[DD-PBE0 on HSE06 geometries] BN (boron nitride) (F-43m, #216), Mg at the B position, charge 0, spin 1/2, about C3v symmetry, nucleus: B with 4 N at 1.53 to 1.57 Å, 1.53 Å from the atom with the most spin, mean of 3 alike: ¹¹B Fermi contact term A_iso = -17.0 MHz, ¹¹B anisotropic hyperfine constant b (A∥ = a + 2b) = 1.57 MHz, CQ(¹¹B) = 0.40 MHz, N↑ − N↓ in the atom's Voronoi cell = -0.005 electrons